r2SCAN predicts that a (001) slab of NdAg2Ge2 (neodymium silver germanide) in I4/mmm (terminated by a half layer of Ag over Ge) has a surface energy of 1.0 J/m2.
r2SCAN gives the (011) surface of Li5NBr2 in Immm (ending in LiBr over Li) a surface energy of 0.3 J/m2.
r2SCAN predicts that the (010) surface of wolframite-type InVO4 in P2/c (ending in 2 O over V) has a surface energy of 0.7 J/m2.
r2SCAN gives a (110) slab of Ag2Zn2F7 (silver zinc fluoride) in Fd-3m (terminated by a half layer of F over a half layer of AgZn, a half layer of F and AgZnF3) a surface energy of 0.5 J/m2.
r2SCAN predicts that a (10-12) slab of intermetallic Sc2MgZn3 in P-3m1 (terminated by Sc2MgZn3 over Sc2MgZn3) has a surface energy of 1.3 J/m2.
r²SCAN+rVV10 predicts that a (100) slab of La6Ge2Te3Se in C2/m (terminated by La over LaGeTe) has a surface energy of 0.8 J/m2.
r²SCAN+rVV10 gives a (010) slab of Ca3Bi2O (calcium bismuth oxide) in Cmcm (terminated by Ca over Bi) a surface energy of 0.8 J/m2.
r2SCAN predicts that a (010) slab of B33 titanium nickelide in Cmcm (terminated by Ti over Ni) has a surface energy of 1.9 J/m2.
r2SCAN predicts that a (110) slab of Pd5As (palladium arsenide) in C2/m (terminated by Pd over Pd, As, Pd, Pd and Pd) has a surface energy of 1.3 J/m2.
r2SCAN predicts that a (110) slab of Ba2Sc2O5 (barium scandium oxide) in C2/c (terminated by a half layer of O over O and Ba) has a surface energy of 0.7 J/m2.
r2SCAN gives the (102) surface of MgZnO2 in I-42d (ending in MgZnO2 over MgZnO2) a surface energy of 1.4 J/m2.
r2SCAN predicts that a (111) slab of intermetallic Li2Ca in Fd-3m (terminated by a half layer of Li over Ca) has a surface energy of 0.6 J/m2.
r2SCAN predicts that the (10-11) surface of Ni3Pd2 in R-3m (ending in half a plane of Ni over Pd, Ni and Ni) has a surface energy of 1.8 J/m2.
r2SCAN gives a (101) slab of intermetallic SrIrIn5 in P4/mmm (terminated by a half layer of Sr over In) a surface energy of 0.8 J/m2.
r2SCAN predicts that a (110) slab of Zr(C2O4)(OH)2 in C2/c (terminated by O over CH) has a surface energy of 1.0 J/m2.
r2SCAN predicts that a (001) slab of Pt2RhSb (platinum rhodium antimonide) in P4/mmm (terminated by a half layer of RhSb over 2 Pt) has a surface energy of 1.4 J/m2.
r2SCAN gives a (110) slab of Ti3TaC4 (titanium tantalum carbide) in Cmmm (terminated by a half layer of Ti over 2 C) a surface energy of 4.1 J/m2.
r2SCAN gives the (111) surface of BiNbO4 in C2/c (ending in O over O and BiO2) a surface energy of 0.6 J/m2.
r2SCAN predicts that the (011) surface of AgPdRhO4 in Imma (ending in half a plane of Pd over Ag) has a surface energy of 1.2 J/m2.
r2SCAN gives a (001) slab of samsonite (Ag4MnSb2S6) (terminated by S over Sb) a surface energy of 0.5 J/m2.
r2SCAN gives the (10-11) surface of Li2Pd in P6/mmm (ending in Li over Pd) a surface energy of 0.9 J/m2.
r2SCAN gives a (110) slab of Pt3V2S8 (platinum vanadium sulfide) in Pbam (terminated by Pt over S, S and V) a surface energy of 0.3 J/m2.
r2SCAN gives a (100) slab of La3CuO2S3 in Pnma (terminated by S over LaO) a surface energy of 0.9 J/m2.
r2SCAN predicts that a (110) slab of intermetallic LaCr2Al20 in Fd-3m (terminated by a half layer of CrAl over 2 Al) has a surface energy of 1.2 J/m2.
r2SCAN gives the (010) surface of arsenopyrite-type RuSbTe in P21/c (ending in SbTe over 2 Ru) a surface energy of 1.0 J/m2.
r2SCAN gives a (100) slab of intermetallic HoCu4Cd in F-43m (terminated by a half layer of Ho over 2 Cu) a surface energy of 1.6 J/m2.
r2SCAN predicts that a (001) slab of stannite CZGeSe in I-42m (terminated by a half layer of Cu over 2 Se) has a surface energy of 0.4 J/m2.
r2SCAN gives a (10-10) slab of MoNiP8 (molybdenum nickel phosphide) in P-31c (terminated by MoP4 over 2 P) a surface energy of 1.1 J/m2.
r2SCAN predicts that a (10-12) slab of HfNb2C3 (hafnium niobium carbide) in P-3m1 (terminated by HfNb2C3 over HfNb2C3) has a surface energy of 1.7 J/m2.
r2SCAN gives a (001) slab of intermetallic LaPtAl in Pnma (terminated by Al over Pt) a surface energy of 1.3 J/m2.
r²SCAN+U+rVV10 predicts that a (11-1) slab of nickel hexafluoroantimonate (NiSb2F12) in P-1 (terminated by 2 F over 4 F) has a surface energy of 0.4 J/m2.
r²SCAN+rVV10 predicts that the (010) surface of SrLaBi2S6 in P21/c (ending in S over S (out of BiS), Bi (out of BiS) and S) has a surface energy of 0.7 J/m2.